DFT results

LuO<sub>6</sub>Ra<sub>2</sub>Sb [Fm-3m, No. 225]
functional: r²SCAN
r2SCAN electronic dielectric constant: 4.09

Sr2GaNbO6 [I4/mmm]
functional: r²SCAN
r2SCAN electronic dielectric constant: 4.41

rhombohedral IKO<sub>3</sub>
functional: r²SCAN
r2SCAN electronic dielectric constant: 3.41

Cl<sub>2</sub>Li<sub>5</sub>N [R-3m, No. 166]
functional: r²SCAN
r2SCAN electronic dielectric constant: 3.40